[DFT-PBE] YSc2N3 in P-3m1, -2% uniaxial strain along [0001]: ΔE vs. the undeformed cell = 5.583 meV per atom, uniaxial stress (tension positive) = -6.925 GPa